First-principles data

crystal, space group, system, functional, remark, result
Rh3Pb3Bi4, I4/mcm, (001) surface, r2SCAN+rVV10, -, work function 4.15 eV
rhombohedral B2AsP, R3m, point defect H_{i}, "r2SCAN+rVV10, against HSE06's band edges", -, "defect's donor level, below the conduction-band bottom 1.17 eV; defect's acceptor level, above the valence-band top 0.53 eV; defect's deepest level, from the nearer band edge 0.53 eV; formation energy of interstitial H⁺ at the valence-band top 2.83 eV"
Y7Ir6, R-3m, no spin, r2SCAN, -, volume 20.9 Å³ per atom
orthorhombic Ru7IrB16, Imm2, -, r2SCAN, -, volume 9.0 Å³ per atom
monoclinic LiScU2O4Cl8, C2, -, HSE06, -, calculated band gap with spin-orbit coupling 3.40 eV
Ni2AlSi3, Pn-3m, "(111) surface, no spin", r2SCAN, -, work function 4.69 eV
tetragonal Hf2N2Te, P4_2/nmc, -, r2SCAN, -, energy of formation -1.67 eV per atom
Ta5W2C5, P4/nmm, (001) surface, r2SCAN, -, work function 3.61 eV
monoclinic GaAlO3, C2/c, (22-1) surface, r2SCAN, -, surface energy 1.37 J/m²
tetragonal Ba3SiO4, I4/mcm, (301) surface, r2SCAN, -, surface energy 0.38 J/m²
tetragonal KLi2SbTe4, I-42m, (312) surface, r2SCAN+rVV10, perhaps lowered by a distortion, surface energy 0.38 J/m²
tetragonal SrNdON, P4/nmm, -, r2SCAN, -, density 6.31 g/cm³; energy above competing phases 72 meV/atom
orthorhombic MgNi2O3, Immm, -, r2SCAN+U, -, largest atomic moment 1.67 μB; magnetisation 0.00 T; lead of parallel spins over the best other order -79 meV per magnetic atom
orthorhombic CaPrGe3, Cmcm, -, r2SCAN, 4f moments left out, net moment 0.00 μB per atom
Ta10C9, C2/m, (023) surface, r2SCAN, -, work function 3.76 eV
monoclinic Ag2GaO3, C2/m, -, r2SCAN, -, density 7.48 g/cm³; cohesive energy 3.81 eV/atom